1. Ru2Al3, (001) thin film, about 14 Å thick, with Ge for the outermost Al: PBE electronic DOS in a window of about ±0.2 eV centered on the Fermi energy 0.256 states/eV per atom
2. Pd, (10-10) film, about 9 Å thick, with Cu for the outermost Pd: r²SCAN electronic DOS in a window of about ±0.2 eV centered on the Fermi energy 0.646 states/eV per atom